Calculated properties

Calculations on As1 In1 Se1 Zn1 (R3m, no. 160) (biaxial ε$_∥$ = +4.5%, (0001) plane) with DFT (PBEsol) yield an absorption edge at α = 10 μm⁻¹ of 1.591 eV, a reflectivity at 589 nm of 37.64 %, a RI at 589 nm of 3.861, an optical extinction coefficient at a wavelength of 589 nm of 1.067, a RI at 193 nm of 1.345 and an optical extinction coefficient at a wavelength of 193 nm of 2.198.
Calculations on Co2 Mo1 Ni1 O6 (R3, no. 146) with HSE06 hybrid DFT (remark: doubtful) yield a magnetic moment per atom of 0.40 μ_B/atom.
With HSE06 hybrid DFT, we obtain for Al3 Mo2 W3 (Cmm2, no. 35) a volume of 15.5 Å^3/atom.
With HSE06 hybrid DFT, we obtain for Ba3 Cr1 N3 (Cmcm, no. 63) an electronic density of states near the Fermi level (within about 0.4 eV) of 0.315 states/eV per atom.
With DFT (PBEsol), we obtain for As1 Cr1 (I4$_1$md, no. 109) (same cell size and shape as VAs) a reflectivity at 589 nm of 43.70 %, a RI at 193 nm of 1.298 and an optical extinction coefficient at a wavelength of 193 nm of 2.685.
With HSE06 hybrid DFT, we obtain for Bi4 Cd1 Ga4 Se1 (R3m, no. 160) (at 2 GPa) a calculated VBM–CBM gap of 0.00 eV.
Calculations on Ge1 S3 Sr1 (Pm$\bar{3}$m, no. 221) with MACE-MPA-0 (machine-learned potential) yield a ΔE$_f$ of -0.77 eV atom⁻¹.
Calculations on Ag1 Ir2 Li1 O6 (R3, no. 146) with vdW-DF-cx yield an electronic density of states near the Fermi level (within about 0.2 eV) of 0.627 states/eV per atom.
With BEEF-vdW, we obtain for Cd2 Hg5 Te7 (R$\bar{3}$m, no. 166) (same cell size and shape as Hg$_5$Zn$_2$Te$_7$) (remark: doubtful) an electronic density of states near the Fermi level (within about 0.4 eV) of 0.472 states/eV per atom.
Calculations on Sr3Ta2ZrO9 (P-3m1) with rev-vdW-DF2 yield a calculated VBM–CBM gap of 0.00 eV.
Calculations on N1 Si1 Y3 (Cmcm, no. 63) with WC yield an electronic density of states near the Fermi level (within about 0.2 eV) of 0.903 states/eV per atom.
With PBEsol+D3(BJ), we obtain for S1 Se1 Sn1 (Ima2, no. 46) (Ima2-ordered, unlike-pair fraction 57%) a volume of 27.4 Å^3/atom.
With r²SCAN+D4, we obtain for ordered SiS$_{1.5}$Se$_{0.5}$ (P$\bar{1}$, no. 2) (P$\bar{1}$-ordered, unlike-pair fraction 50%) (remark: doubtful: it includes the strain energy of another functional's geometry) a ΔE$_f$ of -0.73 eV atom⁻¹.
With HSE06 hybrid DFT, we obtain for Cu1 I1 O2 Sr2 (R$\bar{3}$m, no. 166) (biaxial ε$_∥$ = -0.8%, (0001) plane) a calculated VBM–CBM gap of 4.14 eV.
Calculations on F6 Na2 Ti1 (P$\bar{3}$1m, no. 162) with PET-MAD-S 1.6+D3(BJ) (machine-learned potential) yield a ΔE$_f$ of -3.49 eV atom⁻¹.
With rSCAN, we obtain for Mn1 Nb2 (P$\bar{3}$m1, no. 164) an electronic density of states near the Fermi level (within about 0.2 eV) of 0.729 states/eV per atom.
With r²SCAN0, we obtain for C$_4$H$_{10}$N$_4$O$_2$ (P$\bar{1}$, no. 2) (at 1 GPa) (remark: doubtful: the cells may differ in a second way, such as a distortion that only some of them made, so their differences needn't come from the stated change) a calculated VBM–CBM gap of 7.24 eV.
With rVV10, we obtain for C$_8$H$_8$BrNSe$_2$ (P2$_1$, no. 4) (at 2 GPa) a CBM effective mass of 1.83 m_0.
With DFT (PBEsol), we obtain for Ba1 P1 (P$\bar{6}$m2, no. 187) a reciprocal of the direction-averaged inverse hole effective mass of 0.747 m_0.
With v2-sregTM, we obtain for BaMgAgGa (R3m) (at 1.5 GPa) an electronic density of states near the Fermi level (within about 0.2 eV) of 0.661 states/eV per atom and an average band velocity magnitude at E$_F$ of 3.404 10⁵ m/s.
Calculations on Ba2Lu2S5 (Ima2) with HSE06 hybrid DFT yield a calculated E$_g$^dir of 3.024 eV.
Calculations on F2 Hf2 Nb1 O8 V1 (Cm, no. 8) with DFT (PBEsol) yield a volume of 16.6 Å^3/atom.
With PET-OMat-S (machine-learned potential), we obtain for Se3 Sn2 Zn1 (I4/mmm, no. 139) a frequency of the lowest Γ-point optical mode (negative values denote imaginary frequencies) of -104.6 cm⁻¹.
Calculations on Au3 Ge1 (Imm2, no. 44) with r2SCAN meta-GGA yield an incompressibility of 94 GPa.